First-principles data

crystal & system & functional & remark & binding energy E$_{b}$ of the zirconium 3d5/2 level with respect to the vacuum level of the surface without adsorbates (calibrated to one measured line) [eV] \\
\hline
clean m-ZrO$_{2}$($\bar{1}$11) & surface Zr atom (bonded to 6 O, and to N of the adsorbate; 0.8 Å below the adsorbate-free surface's top heavy atom; one of 2 alike) beside intact adsorbed Zr(NMe2)4, adsorbed at a surface density of 0.75 × 10¹⁴ per cm² & r2SCAN ΔSCF on r2SCAN+rVV10 geometries & its lab check passed, but had no case like this; its calibration, in a metal, may not carry over; at best metastable, as a reacted form is lower; less sure for a transition metal in a compound & 186.46 \\